| crystal | space group | theory | reflectivity for light of wavelength 450 nm [%] | reflectivity for light of wavelength 550 nm [%] | reflectivity for light of wavelength 633 nm [%] | reflectivity for light of wavelength 650 nm [%] |
|---|---|---|---|---|---|---|
| C₁₈H₁₆IS₈ | P1̄ | r2SCAN+rVV10 | 18 | 17 | 15 | 15 |
| Ca₈PdIn₂ | C2/m | DFT-r2SCAN | 51 | 55 | 59 | 60 |
| Sc₃PtSn₃ | C2/m | DFT-r2SCAN | 46 | 48 | 47 | 47 |
| Ca₂Ir₂Al | Immm | DFT-r2SCAN | 40 | 47 | 50 | 51 |
| GdPdP | P6₃/mmc | DFT-r2SCAN | 38 | 44 | 51 | 51 |
| Zr₃Al₅ | Cmcm | DFT-r2SCAN | 50 | 48 | 48 | 49 |
| Ti₂FeRh | P4/mmm | DFT-r2SCAN | 48 | 52 | 57 | 57 |
| ScIrZn₂ | Pmmn | DFT-r2SCAN | 54 | 53 | 46 | 44 |
| Sc₂Ru₃Si₄ | C2/c | DFT-r2SCAN | 48 | 50 | 50 | 49 |
| CaNiCuGa | R3m | DFT-r2SCAN | 49 | 52 | 55 | 57 |
| SrCa₂YS₄ | P2/m | DFT-r2SCAN | 10 | 6 | 3 | 3 |
| In₆SnBi | P4/mmm | DFT-r2SCAN | 83 | 83 | 84 | 84 |
| AuZn | I4₁/amd | DFT-r2SCAN | 66 | 73 | 76 | 76 |
| Y₄MgAu₅ | P4/mmm | DFT-r2SCAN | 37 | 53 | 65 | 66 |
| V₅W₂Mo₄ | C2/m | DFT-r2SCAN | 56 | 58 | 60 | 60 |
| Ti₂PdC | R3m | DFT-r2SCAN | 42 | 42 | 49 | 49 |
| Mo₃Ir₅ | Amm2 | DFT-r2SCAN | 63 | 61 | 62 | 62 |
| Y₆IrAg₅ | Cmmm | DFT-r2SCAN | 34 | 43 | 49 | 50 |
| WRh₃Ir₂ | Pmmn | DFT-r2SCAN | 66 | 67 | 67 | 67 |
| GaSnBi2 | P4/mmm | r2SCAN+rVV10 | 77 | 77 | 77 | 77 |
| PtAu | R3̄m | DFT-r2SCAN | 61 | 66 | 71 | 72 |
| SrNb5O8 | P4/m | DFT-r2SCAN | 40 | 41 | 37 | 36 |
| lanthanum tungsten nitride | Amm2 | DFT-r2SCAN | 36 | 32 | 30 | 30 |
| NbRhAuZn | P4mm | DFT-r2SCAN | 49 | 59 | 62 | 62 |
| Sc₄Pd₁₅Sn | P4/mmm | DFT-r2SCAN | 69 | 58 | 52 | 51 |
| ScMg2HfPd4 | R-3m | DFT-r2SCAN | 37 | 38 | 48 | 54 |
| Mg₃TiNi₂ | Fd3̄m | DFT-r2SCAN | 64 | 62 | 57 | 57 |
| Sr₂Pd₂Ge | Fdd2 | DFT-r2SCAN | 44 | 51 | 57 | 58 |
| Ag₂PdGeSe₄ | I4̄ | r2SCAN+rVV10 | 21 | 21 | 23 | 24 |
| Mn₅Fe₃ | Cmmm | DFT-r2SCAN | 54 | 62 | 62 | 62 |
| YMg₇ | P6̄m2 | DFT-r2SCAN | 68 | 78 | 81 | 81 |
| Sc₆Pt₅Sn | P2/m | DFT-r2SCAN | 28 | 40 | 53 | 55 |